Simulation summary

At the DFT-r2SCAN level, carbon at an interstitial site ($\mathrm{C_{i}}$) in CoAl (space group Pm$\bar{3}$m) (most favorable position, C surrounded by 2 Co and 4 Al atoms) (remark: run without spin, though r2SCAN would give the crystal moments; rough, from a coarse k-mesh) shows a relaxation volume of 11.3 Å³.
According to DFT-r2SCAN, V_O + H near the interface of a-HfO$_2$ on a-In$_2$O$_3$ (5.4 Å deep in a-HfO$_2$, measured from interface 1) (remark: one site in one model; not checked against measurements) has a binding energy (positive if bound) relative to a free H atom (charge +1 before and after) of 3.85 eV.
At the rev-vdW-DF2 level, the breakup of surface-bound CH$_3$CH into surface-bound CH$_3$C and H fragments on (021)-oriented, Si-terminated C49 TiSi$_2$ (crystal axes chosen so that a < c < b) (remark: not checked against measurements) shows a reaction energy (each species adsorbed separately) of -0.28 eV.
At the RPBE//rev-vdW-DF2 level, the CH$_3$CH(CH$_3$)CH$_3$ adsorbate on the mixed molybdenum/nitrogen termination of beta-Mo$_2$N(001) (remark: the same calculation in rev-vdW-DF2 missed its lab check) shows an adsorption energy (negative if bound) of 0.28 eV and a formation energy (against CH4(g) and H2(g)) of 2.65 eV.
According to HISS, interstitial H near the interface of SiO2 on the polar faces of GaN (2.2 Å into the GaN from interface 2, the N face, (000-1), of GaN against SiO2, bonded to 1 N at charge +1, bonded to 3 Ga at charge -1) (remark: one site in one model; one charge is only metastable; the same calculation in HSE06 missed its lab check) has a transition level above valence band of GaN (+1/0) of 4.92 eV.
At the r2SCAN+rVV10 level, polar o-HfO$_2$ with 6.25% of the cations replaced by Cd and 3.12% of the O sites left vacant as compensation (unstressed, one Hf$_{30}$Cd$_2$O$_{62}$ special quasi-random structure, single-domain, long axis labelled 1, positive 3 along the polarization relative to the fluorite parent phase) (remark: not checked against measurements) shows an elastic constant C11 of 377 GPa, an elastic constant C22 of 375 GPa, an elastic constant C33 of 382 GPa, an elastic constant C23 of 130 GPa, an elastic constant C13 of 122 GPa and an elastic constant C12 of 149 GPa.
According to optB88-vdW//rev-vdW-DF2, TiI2 adsorbed on TiN(100) exposing both N and Ti atoms (remark: the same calculation in rev-vdW-DF2 missed its lab check) has a formation energy (against Ti(s), HI(g) and H2(g)) of -3.91 eV.
At the RPBE on rescaled PBEsol geometries level, a kink in a ledge lying along [001] on the (110) surface plane of Mo (space group Im$\bar{3}$m) (modeled as a stepped and kinked (14 7 $\bar{1}$) surface, not reconstructed, inter-kink distance = 10.9 Å, terrace width = 6.6 Å) (remark: the same calculation in r2SCAN+rVV10 missed its lab check; not converged with the slab's thickness or the k-mesh; negative in at least one functional, perhaps from numerical error or the kinks' interaction) shows a kink formation energy of -33 meV.
At the RPBE//r2SCAN+rVV10 level, the reaction SiH2Cl2(g) → SiHCl2* + H* (dissociative adsorption) at the two atoms of one dimer (bare Ge and bare Ge) on clean Si$_{0.75}$Ge$_{0.25}$(001)-(2×1) strained to Si (−1.0%) (periodic surface cell, 2.36 nm²) (remark: r2SCAN+rVV10 missed its lab check on barriers; one random arrangement of the alloy) shows an activation barrier (from the adsorbed state) of 0.67 eV, a transition-state energy (relative to the separated reactants) of 0.84 eV, a reverse barrier of 1.62 eV and an overall barrier (largest rise from any state to a later one) of 0.84 eV.
According to r2SCAN + Boltzmann transport with a constant mean free path, BaCu$_8$As$_4$ (space group I4/m) (r2SCAN-optimized geometry) (remark: not checked against measurements) has a transverse orbital magnetoresistance Δρ/ρ (averaged over three axes, with field times mean free path at 100 T nm) of 2.4 %, a transverse orbital magnetoresistance Δρ/ρ (averaged over three axes, with field times mean free path at 1000 T nm) of 53 %, a longitudinal orbital magnetoresistance Δρ/ρ (averaged over three axes, with field times mean free path at 100 T nm) of 1.3 % and a longitudinal orbital magnetoresistance Δρ/ρ (averaged over three axes, with field times mean free path at 1000 T nm) of 23 %.
At the PBE0-D3(BJ) level, gaseous YCl2(hmds) (hmds: bis(trimethylsilyl)amido) shows a Y-Cl distance (centre to ligand) of 2.480 Å, a Y-N distance (centre to ligand) of 2.152 Å, an intrinsic atomic orbital charge on the central Y of 1.23 e and a Bader charge on the central Y of 2.12 e.
At the r2SCAN+rVV10//rev-vdW-DF2 level, HF adsorbed on Ru(0001) (remark: the same calculation in rev-vdW-DF2 missed its lab check on binding energies) shows a harmonic free energy of adsorption at 10 Pa (200 °C) of 0.61 eV, a harmonic free energy of adsorption at 10 Pa (300 °C) of 0.79 eV and a harmonic free energy of adsorption at 10 Pa (400 °C) of 0.98 eV.
According to ωB97M-V//ωB97X-D3(BJ), gaseous Al(NMe2)2⁺ (cation of: bis(dimethylamido)aluminium) has a ground-state spin multiplicity of 1.
At the r2SCAN+rVV10//PBE0-D3(BJ) level, the gas-phase reaction CH2C(OH)CHCO → CH2CCCO + H2O (remark: not checked against measurements) shows a reaction enthalpy at 298 K of 128.5 kJ/mol.
At the a collision-limit estimate on r2SCAN-D4//PBE0-D3(BJ) level, the gas-phase reaction AlMeCl2(AsH3) → AlMeCl2 + AsH3 (remark: not checked against measurements; at the collision or kT/h limit) shows a log10 of an upper bound on the high-pressure rate constant in s⁻¹ (400 °C) of 13.1.
At the r2SCAN+rVV10 level, chlorine at an interstitial site ($\mathrm{Cl_{i}}$) in GaSb shows a Bader charge of the Cl atom (defect charge +1) of -0.66 e and a Bader charge of the Cl atom (defect charge -1) of -0.80 e.